DFT results

Calculations on an orthorhombic LaScO3(100) slab with DD-RSH-CAM, as a correction to r2SCAN yield a depth of the valence band maximum below the vacuum level from DD-RSH-CAM of 7.54 eV and an EA (DD-RSH-CAM) of 0.31 eV.

With DD-RSH-CAM, as a correction to r2SCAN, we obtain for a rocksalt MgS(001) slab in Fm-3m (atoms: as cut) a depth of the valence band maximum below the vacuum level from DD-RSH-CAM of 5.60 eV and an EA (DD-RSH-CAM) of 1.14 eV.

Calculations on a Cs6As2Se7(111) slab in P-1 with DD-RSH-CAM, as a correction to r2SCAN+rVV10 (remark: about 0.8 eV more on a face of like energy) yield a depth of the valence band maximum below the vacuum level from DD-RSH-CAM of 4.11 eV and an EA (DD-RSH-CAM) of 1.49 eV.

With DD-RSH-CAM, as a correction to r2SCAN+rVV10, we obtain for a Ba3H2Si2O6(01-15) slab in R-3m a depth of the valence band maximum below the vacuum level from DD-RSH-CAM of 7.53 eV and an EA (DD-RSH-CAM) of -0.11 eV.

Calculations on a BaCu2O4(100) slab in Pnma with DD-RSH-CAM, as a correction to r2SCAN+rVV10 yield a depth of the valence band maximum below the vacuum level from DD-RSH-CAM of 7.81 eV and an EA (DD-RSH-CAM) of 2.92 eV.

With DD-RSH-CAM, as a correction to r2SCAN+rVV10, we obtain for a tetragonal AgGaS2(110) slab a depth of the valence band maximum below the vacuum level from DD-RSH-CAM of 6.87 eV and an EA (DD-RSH-CAM) of 3.98 eV.

With DD-RSH-CAM, as a correction to r2SCAN, we obtain for a ZnAl2SiN4(110) slab in Pmn2_1 a depth of the valence band maximum below the vacuum level from DD-RSH-CAM of 7.09 eV and an EA (DD-RSH-CAM) of 1.07 eV.

Calculations on a Cs7MgTe5F23(010) slab in P-1 with DD-RSH-CAM, as a correction to r2SCAN+rVV10 (remark: from the mean of two faces 1.5 eV apart) yield a depth of the valence band maximum below the vacuum level from DD-RSH-CAM of 5.65 eV and an EA (DD-RSH-CAM) of 0.72 eV.